Simulation summary

Q: What does DFT-r2SCAN give for LaMnO3 (space group R-3c)?
A: The total magnetic moment per atom is 0.80 μ_B/atom.

Task: estimate the DFT-HSE06 result for a cubic TiMnIrGe(110) slab (space group F-43m, cubic) (6.3 Å film).
Answer: total magnetic moment per atom 0.67 μ_B/atom

Q: What does DFT-PBEsol give for CuPdCo8Ni (space group Cm)?
A: The total magnetic moment per atom is 1.28 μ_B/atom.

Q: What does DFT-HSE06 give for the (100) surface of YMn2Si2 (space group I4/mmm) (3.8 Å film)?
A: The total magnetic moment per atom is 1.67 μ_B/atom.

Task: estimate the DFT-PBEsol result for cubic Ba2DySbS6 (space group Fm-3m, cubic).
Answer: total magnetic moment per atom 0.50 μ_B/atom

Task: estimate the DFT-HSE06 result for the (100) surface of V2Ni3 (space group Cmcm) (6.3 Å film).
Answer: total magnetic moment per atom 1.17 μ_B/atom

Q: What does DFT-PBEsol give for an orthorhombic Mn5Co6Si(001) slab (space group Immm, orthorhombic) (11.9 Å film)?
A: The total magnetic moment per atom is 1.73 μ_B/atom.

Q: What does DFT-PBEsol give for a cubic NbMnCoGa(110) slab (space group F-43m, cubic) (4.2 Å film)?
A: The total magnetic moment per atom is 0.41 μ_B/atom.

Q: What does DFT-r2SCAN give for a hexagonal MnFe2Co(11-20) slab (space group P-6m2, hexagonal) (6.1 Å film)?
A: The total magnetic moment per atom is 2.93 μ_B/atom.

Q: What does DFT-HSE06 give for a monoclinic Mn2Fe3Ni2(100) slab (space group C2/m, monoclinic) (4.9 Å film) (remark: not the ground state)?
A: The total magnetic moment per atom is 2.58 μ_B/atom.

Task: estimate the DFT-r2SCAN result for tetragonal KNaLiNiO2 (space group I-4m2, tetragonal).
Answer: total magnetic moment per atom 0.17 μ_B/atom

Q: What does DFT-HSE06 give for cubic DyHg (space group Pm-3m, cubic)?
A: The total magnetic moment per atom is 2.46 μ_B/atom.

Q: What does WC give for the (110) surface of FePd2Zn (space group P4/mmm) (3.9 Å film)?
A: The total magnetic moment per atom is 0.84 μ_B/atom.

Q: What does DFT-PBEsol give for a tetragonal Ba3Ni2O6(101) slab (space group I4/mmm, tetragonal) (11.4 Å film)?
A: The total magnetic moment per atom is 0.19 μ_B/atom.

Q: What does DFT-r2SCAN give for triclinic Fe2Pd2NiPt5 (space group P1, triclinic)?
A: The total magnetic moment per atom is 0.99 μ_B/atom.

Task: estimate the DFT-HSE06 result for a monoclinic CuHgO2(010) slab (space group C2/m, monoclinic) (7.5 Å film).
Answer: total magnetic moment per atom 0.05 μ_B/atom

Q: What does DFT-r2SCAN give for the (110) surface of BaCuMnSe3 (space group Cmcm) (7.6 Å film)?
A: The total magnetic moment per atom is 0.67 μ_B/atom.

Q: What does DFT-r2SCAN give for a tetragonal MnCoSn4(100) slab (space group I422, tetragonal) (9.6 Å film)?
A: The total magnetic moment per atom is 0.77 μ_B/atom.

Q: What does DFT-PBEsol give for tetragonal ErRuAuSn (space group I-4m2, tetragonal)?
A: The total magnetic moment per atom is 0.69 μ_B/atom.

Task: estimate the DFT-HSE06 result for a trigonal KCrS2(11-20) slab (space group P-3m1, trigonal) (5.4 Å film).
Answer: total magnetic moment per atom 0.58 μ_B/atom

Task: estimate the DFT-HSE06 result for tetragonal NiAu (space group P4/nmm, tetragonal).
Answer: total magnetic moment per atom 0.38 μ_B/atom

Q: What does DFT-PBEsol give for rhombohedral Fe4CoAl2 (space group R-3m, rhombohedral)?
A: The total magnetic moment per atom is 1.06 μ_B/atom.

Task: estimate the DFT-r2SCAN result for a rhombohedral Co2Pd2Ni3(11-20) slab (space group R3m, rhombohedral) (3.9 Å film).
Answer: total magnetic moment per atom 1.05 μ_B/atom

Q: What does HSE12 give for the (10-10) surface of CsVI3 (space group P63/mmc) (6.9 Å film) (remark: not the ground state)?
A: The total magnetic moment per atom is 0.60 μ_B/atom.

Task: estimate the DFT-PBEsol result for a thin (010)-oriented layer of TaMoSi (about 12 Å thick ({100} on the underlying tetragonal axes), with Ti for the outermost Ta).
Answer: total magnetic moment per atom 0.10 μ_B/atom

Q: What does HSE03 give for tetragonal FeRh2Sn (space group I4/mmm, tetragonal)?
A: The total magnetic moment per atom is 1.06 μ_B/atom.
As measured, it has a saturation moment per atom of 0.76 μB (tetragonally distorted Heusler, from low-field study).

Task: estimate the HSEsol result for tetragonal Ti3Ag2Al (space group P4/mmm, tetragonal).
Answer: total magnetic moment per atom 0.52 μ_B/atom

Task: estimate the BEEF-vdW result for rhombohedral La3Mn2Sb3O14 (space group R-3m, rhombohedral).
Answer: total magnetic moment per atom 0.45 μ_B/atom

Task: estimate the DFT-PBEsol result for a monoclinic Fe3Pt2Ni(100) slab (space group C2/m, monoclinic) (12.8 Å film).
Answer: total magnetic moment per atom 1.63 μ_B/atom

Q: What does DFT-PBEsol give for a thin (001)-oriented layer of Fe3Co4 (about 10 Å thick ({100} on the underlying cubic axes), with Pd for the outermost Co)?
A: The total magnetic moment per atom is 1.79 μ_B/atom.

Q: What does DFT-PBEsol give for a thin (010)-oriented layer of CrRh2 (about 14 Å thick ({10-10} on the underlying hexagonal axes), with Co for the outermost Rh) (remark: doubtful)?
A: The total magnetic moment per atom is 0.17 μ_B/atom.

Q: What does DFT-PBEsol give for orthorhombic GdLuTi4Ir4 (space group Cmmm, orthorhombic)?
A: The total magnetic moment per atom is 0.75 μ_B/atom.